Computed values

With r2SCAN meta-GGA, we obtain for La in solid solution in ScAl (Pm-3m) (chemical potentials bounded by the elemental phases or spontaneous vacancy formation, competing compounds not considered) (remark: this method missed its lab check; may not be converged with the cell's size; this route is in doubt) an activation energy for Sc-vacancy-mediated diffusion at equilibrium under Sc-rich conditions, referenced to the most stable site of 2.85 eV, an equilibrium activation energy Q for diffusion via Al vacancies in the Sc-rich limit, measured from its lowest-energy site of 3.30 eV, an equilibrium activation energy Q for diffusion via Sc vacancies in the Al-rich limit, measured from its lowest-energy site of 1.87 eV and an activation energy for Al-vacancy-mediated diffusion at equilibrium under Al-rich conditions, referenced to the most stable site of 6.26 eV.